First-principles data

Formula, Symmetry, System, Functional, Remark, Result
Cd4Se3S, P-43m, biaxially strained by -0.5% in the (001) plane, DFT (PBE), -, ΔE vs. the undeformed cell 0.241 meV/atom; mean in-plane stress (negative in compression) -0.214 GPa
Mg2TiSiO6, R3, "ε_[11-20] = +2.4%, uniaxial", DFT (PBEsol), -, ΔE vs. the undeformed cell 5.058 meV/atom; σ_uniaxial (tensile > 0) 7.565 GPa
rock-salt lithium chloride, Fm-3m, biaxially strained by +1% in the (111) plane, DFT (LDA), -, ΔE vs. the undeformed cell 0.825 meV/atom; mean in-plane stress (negative in compression) 0.847 GPa
CoO, R3m, "-3% biaxial strain in the (0001) plane, other dimensions held", DFT (PBEsol), doubtful, ΔE vs. the undeformed cell 21.58 meV/atom
In2CO, P4/mmm, +2% biaxial strain in the (001) plane, MACE-MPA-0 (machine-learned potential), -, ΔE vs. the undeformed cell 5.694 meV/atom; mean in-plane stress (negative in compression) 3.203 GPa
CoNi7Si3Ge, Pm, "+2.4% uniaxial strain along [001], other dimensions held", PET-OMat-S (machine-learned potential), -, ΔE vs. the undeformed cell 5.853 meV/atom; σ_uniaxial (tensile > 0) 6.736 GPa
lithium indate, R-3m, "ε_[0001] = +1.5%, uniaxial", PET-OMAD-S (machine-learned potential), -, ΔE vs. the undeformed cell 0.960 meV/atom; σ_uniaxial (tensile > 0) 1.887 GPa
SnGeO4, Pmn2_1, biaxially strained by -0.8% in the (001) plane, DFT (PBE), -, ΔE vs. the undeformed cell 1.454 meV/atom; mean in-plane stress (negative in compression) -2.409 GPa
VMo2N3, P-6m2, biaxially strained by +1.6% in the (11-20) plane, PET-OMat-S (machine-learned potential), -, ΔE vs. the undeformed cell 11.46 meV/atom; mean in-plane stress (negative in compression) 11.50 GPa
spinel zinc indate, -, "ε_[110] = -1%, uniaxial", DFT (PBEsol), -, ΔE vs. the undeformed cell 0.724 meV/atom; σ_uniaxial (tensile > 0) -1.680 GPa
La2NiSnO6, P2_1/c, biaxially strained by +0.5% in the (001) plane, MACE-MPA-0 (machine-learned potential), -, ΔE vs. the undeformed cell 0.428 meV/atom; mean in-plane stress (negative in compression) 1.029 GPa
Pd7Ga3, C2/m, -3% biaxial strain in the (001) plane, DFT (PBE), -, ΔE vs. the undeformed cell 19.51 meV/atom; mean in-plane stress (negative in compression) -6.937 GPa
CdZnSSe, Pmm2, "+1.6% biaxial strain in the (001) plane, other dimensions held", SevenNet-0 (machine-learned potential), -, ΔE vs. the undeformed cell 4.253 meV/atom; mean in-plane stress (negative in compression) 1.658 GPa
Rh5B4, P6_3/mmc, "ε_[11-20] = +2%, uniaxial", MACE-MPA-0 (machine-learned potential), -, ΔE vs. the undeformed cell 2.028 meV/atom; σ_uniaxial (tensile > 0) 2.960 GPa
YSc4InN6, Amm2, "+2.4% biaxial strain in (001), no Poisson relaxation", DFT (r2SCAN), doubtful, ΔE vs. the undeformed cell 16.55 meV/atom
Rb2PtF6, P-3m1, +2.25% shear strain between [11-20] and [1-100], PET-OMat-S (machine-learned potential), -, ΔE vs. the undeformed cell 0.326 meV/atom; shear stress τ 0.267 GPa